First-principles data

## rhombohedral BaCaPd₂ (space group R3̄m)
r2SCAN results
V/N: 27.9 A^3/atom